[r²SCAN] ThRh4B4 [P42/nmc], Ba substituting for Th, 1 in 4: substitution energy = 2.9 eV
[r²SCAN] L12 Fe3Pt [Pm-3m], Cr substituting for Fe, 1 in 24 (remark: doubtful: the cells may differ in a second way, such as a distortion that only some of them made, so their differences needn't come from the stated change): substitution energy = 0.7 eV
[GGA-PBEsol] rhombohedral YCaS₂ [No. 166], Mg substituting for Ca, 1 out of 7: substitution energy = 1.9 eV
[HSE] monoclinic Mg₂Ra₃Sb₄ [No. 12], Sn substituting for Sb (3-fold site), 1 out of 16: substitution energy = 1.9 eV
[HSE] tetragonal In₅PtCa [No. 123], Cd substituting for In (11-fold site), 1 out of 20: substitution energy = 0.1 eV
[GGA-PBEsol] monoclinic In₅P₂As₂Sb [No. 8], Sn substituting for In (next to 2 As and 2 P), 1 out of 15: substitution energy = 0.9 eV
[PBEsol+D3] trigonal Ga₃InPAs₃ [No. 156], Te substituting for P, 1 out of 4 (remark: doubtful: it includes the strain energy of another functional's geometry): substitution energy = 0.5 eV
[HSE] cubic SnPtLaLi [No. 216], Ni substituting for Pt, 1 out of 8 (remark: doubtful: it includes the strain energy of another functional's geometry): substitution energy = 1.5 eV
[OFR2] tetragonal Al₂ZnSc₃ [No. 123], Ga substituting for Zn, 1 out of 4 (remark: doubtful: it includes the strain energy of another functional's geometry): substitution energy = -0.4 eV
[GGA-PBEsol] orthorhombic Au₅Cr₃ [No. 65], Mn substituting for Cr (next to 8 Au and 4 Cr), 1 out of 12 (remark: not the ground state): substitution energy = -0.6 eV
[TM] tetragonal ZnNiRhHf [No. 119], Mo substituting for Hf, 1 out of 8 (remark: doubtful: it includes the strain energy of another functional's geometry): substitution energy = 1.9 eV
[r²SCAN] CdHg2SSe2 [Cm], Te substituting for S, 1 in 6: substitution energy = 0.5 eV
[r²SCAN] orthorhombic Fe₂SrOSe₂ [No. 59], Na substituting for Sr, 1 out of 4 (remark: not the ground state): substitution energy = 2.5 eV
[r²SCAN] Pb8S3Se3Te2 [Pm], In substituting for Pb (site 1 of 8), 1 in 16: substitution energy = 0.7 eV
[SevenNet-0+D3(BJ) (machine-learned potential)] orthorhombic TiBi₂O₅ [No. 36], P substituting for O (1-fold site), 1 out of 20: substitution energy = 5.0 eV
[r²SCAN+rVV10] triclinic TiN₃Cl₃ [No. 2], I substituting for Cl (site 2 of 3), 1 out of 12: substitution energy = 1.1 eV
[SevenNet-l3i5 (machine-learned potential)] monoclinic ordered Ge₂.₅Si₁.₅C₃ [No. 8], Sb substituting for Ge (site 4 of 5), 1 out of 15: substitution energy = 0.6 eV
[PET-OMat-S (machine-learned potential)] orthorhombic Zn₃Hg₃S₄Se₂ [No. 25], Li substituting for Zn (site 3 of 3), 1 out of 6: substitution energy = -0.1 eV
[GGA-PBEsol] Mg2SnSiAs4 [I-4], Ga substituting for Mg (site 2 of 2), 1 in 10: substitution energy = 1.4 eV
[r²SCAN] Sr4SbP2 [I-42d], Ge substituting for Sb, 1 in 4: substitution energy = 1.7 eV
[MS1] rhombohedral Zr₂Al₄C₅ [No. 166], La substituting for Zr, 1 out of 8 (remark: doubtful: it includes the strain energy of another functional's geometry): substitution energy = 3.7 eV
[HSE] monoclinic Ni₇CoSi₂Ge₂ [No. 6], Al substituting for Ni (next to 1 Co, 1 Ge, 7 Ni and 4 Si), 1 out of 14: substitution energy = 0.6 eV
[r²SCAN+D4] Cu3PS2Se2 [Pmn21], I substituting for Se (site 1 of 2), 1 in 8 (remark: doubtful: it includes the strain energy of another functional's geometry): substitution energy = 1.0 eV
[GGA-PBEsol] hexagonal NbYN₂ [No. 194], Ta substituting for Nb, 1 out of 8: substitution energy = 0.0 eV